DFT results

According to r2SCAN+rVV10, the reaction Y-O + HF → Y-F + H-O of one molecule with one Y-O bond in Y₂Si₂O₇ in non-crystalline form (single representative site, r(Y–O) = 2.22 Å, 7 O on the attacked Y, 1 Si + 2 Y on the leaving O, angles to the bond 100°/131°) (remark: this method missed its lab check on reaction energies; a learned potential made the glass; other bonds change too; the search is unsure in glasses with a metal; the molecule falls apart with no barrier; the attacked bond doesn't fully break) has an E(product) − E(empty glass) − E(free molecule) of -0.63 eV.